Simulation summary

With r²SCAN, we obtain for Zr₇P₄O₈ (No. 2) (+1% [010] uniaxial strain) an energy difference ΔE with respect to the unstrained lattice of 0.488 meV atom⁻¹ and an axial stress under uniaxial loading (tensile positive) of 1.042 GPa. With MACE-MPA-0 (machine-learned potential), we obtain for SiGe (No. 40) ([001]–[010] shear strain: +4.5%) an energy difference ΔE with respect to the unstrained lattice of 7.946 meV atom⁻¹ and a shear stress component of 2.595 GPa. Calculations on Zr₂PtNiSi₄ (No. 6) (biaxially strained by +2% in the (001) plane) with PET-OMat-S (machine-learned potential) yield an energy difference ΔE with respect to the unstrained lattice of 7.910 meV atom⁻¹ and an avg. in-plane stress (+ = tension) of 3.984 GPa. With MACE-MPA-0 (machine-learned potential), we obtain for ScCu₂GaO₄ (No. 164) (uniaxially strained by +1.6% along [0001], zero transverse strain) an energy difference ΔE with respect to the unstrained lattice of 3.358 meV atom⁻¹ and an axial stress under uniaxial loading (tensile positive) of 5.355 GPa. Calculations on Bi2TeSe (P3m1) (-1% biaxial strain in the (0001) plane) with PET-OMat-S+D3(BJ) (machine-learned potential) yield an energy difference ΔE with respect to the unstrained lattice of 0.985 meV atom⁻¹ and an avg. in-plane stress (+ = tension) of -0.486 GPa. Calculations on RuNiSi₂ (No. 4) (+1.6% [001] uniaxial strain) with MACE-MPA-0+D3(BJ) (machine-learned potential) yield an energy difference ΔE with respect to the unstrained lattice of 2.010 meV atom⁻¹ and an axial stress under uniaxial loading (tensile positive) of 3.375 GPa. Calculations on RuPtGeSi (No. 4) (biaxially strained by -1.5% in the (010) plane) with GGA-PBE yield an energy difference ΔE with respect to the unstrained lattice of 4.759 meV atom⁻¹ and an avg. in-plane stress (+ = tension) of -3.505 GPa. With PET-OMAD-S (machine-learned potential), we obtain for AuAgGa4 (Pmn21) (+1.6% biaxial strain in the (010) plane) (remark: doubtful: it relaxed to a cell whose proportions differ from the given one's by over 8%) an energy difference ΔE with respect to the unstrained lattice of 1.790 meV atom⁻¹ and an avg. in-plane stress (+ = tension) of 1.044 GPa. Calculations on In₅GaAsP₂Sb₃ (No. 6) ([010]–[001] shear strain: +5.4%) with PBEsol+D3(BJ) yield an energy difference ΔE with respect to the unstrained lattice of 5.600 meV atom⁻¹ and a shear stress component of 1.165 GPa. With GGA-PBE, we obtain for an atomically thin sheet of Mo₂SSe₃ (+3% uniaxial strain along the shortest lattice vector) an energy difference ΔE with respect to the unstrained lattice of 8.614 meV atom⁻¹ and a uniaxial membrane stress (negative in compression) of 2.817 N/m. With SevenNet-l3i5 (machine-learned potential), we obtain for Ti₃Sn (No. 221) (+0.75% [001] uniaxial strain) an energy difference ΔE with respect to the unstrained lattice of 0.122 meV atom⁻¹ and an axial stress under uniaxial loading (tensile positive) of 0.292 GPa. Calculations on Sr₃Fe₂O₅ (No. 71) (biaxially strained by +1% in the (001) plane) with GGA-PBEsol (remark: doubtful) yield an energy difference ΔE with respect to the unstrained lattice of 2.001 meV atom⁻¹. With PBEsol+D3(BJ), we obtain for corundum-type In2O3 (R-3c) (+2% biaxial strain in the (0001) plane) an energy difference ΔE with respect to the unstrained lattice of 9.649 meV atom⁻¹ and an avg. in-plane stress (+ = tension) of 5.981 GPa. With GGA-PBEsol, we obtain for ScGaB₂N₄ (No. 38) (+1% [010] uniaxial strain) an energy difference ΔE with respect to the unstrained lattice of 0.878 meV atom⁻¹ and an axial stress under uniaxial loading (tensile positive) of 3.337 GPa. Calculations on Pt2Al3 (P-3m1) (-0.8% biaxial strain in the (0001) plane) with MACE-MPA-0 (machine-learned potential) yield an energy difference ΔE with respect to the unstrained lattice of 1.620 meV atom⁻¹ and an avg. in-plane stress (+ = tension) of -2.018 GPa. Calculations on SnGe₄Si (No. 44) (+2% biaxial (001) strain at constant perpendicular cell length) with SevenNet-l3i5 (machine-learned potential) yield an energy difference ΔE with respect to the unstrained lattice of 8.100 meV atom⁻¹ and an avg. in-plane stress (+ = tension) of 2.483 GPa. With SevenNet-l3i5 (machine-learned potential), we obtain for Ta₃NbTi₂C₆ (No. 6) (biaxially strained by +2.25% in the (001) plane) an energy difference ΔE with respect to the unstrained lattice of 16.93 meV atom⁻¹ and an avg. in-plane stress (+ = tension) of 10.77 GPa. Calculations on CuAl2O2S2 (Imma) (+0.5% uniaxial strain along [010]) with SevenNet-l3i5 (machine-learned potential) yield an energy difference ΔE with respect to the unstrained lattice of 0.084 meV atom⁻¹ and an axial stress under uniaxial loading (tensile positive) of 0.399 GPa. Calculations on YScN₂ (No. 12) (+1.6% [100] uniaxial strain) with SevenNet-0 (machine-learned potential) yield an energy difference ΔE with respect to the unstrained lattice of 2.761 meV atom⁻¹ and an axial stress under uniaxial loading (tensile positive) of 4.228 GPa. With PET-OMAD-S (machine-learned potential), we obtain for Hf₃Zr₃Al₆C₁₀ (No. 164) (-3% [0001] uniaxial strain) an energy difference ΔE with respect to the unstrained lattice of 11.07 meV atom⁻¹ and an axial stress under uniaxial loading (tensile positive) of -10.16 GPa. With PET-OMat-S (machine-learned potential), we obtain for Mn₄Ir₃RhSi₄ (No. 6) (-0.8% [010] uniaxial strain) an energy difference ΔE with respect to the unstrained lattice of 0.546 meV atom⁻¹ and an axial stress under uniaxial loading (tensile positive) of -1.537 GPa. With r²SCAN, we obtain for Sr₂HgB₂O₆ (No. 166) (biaxially strained by -2% in the (0001) plane) an energy difference ΔE with respect to the unstrained lattice of 8.905 meV atom⁻¹ and an avg. in-plane stress (+ = tension) of -5.312 GPa. With SevenNet-0 (machine-learned potential), we obtain for TaNbCo₆ (No. 123) ([110]–[001] shear strain: +3.6%) an energy difference ΔE with respect to the unstrained lattice of 4.006 meV atom⁻¹ and a shear stress component of 2.962 GPa. Calculations on high quartz (SiO₂) (-3.6% biaxial (112̄0) strain at constant perpendicular cell length) with GGA-PBEsol yield an energy difference ΔE with respect to the unstrained lattice of 35.77 meV atom⁻¹ and an avg. in-plane stress (+ = tension) of -12.15 GPa.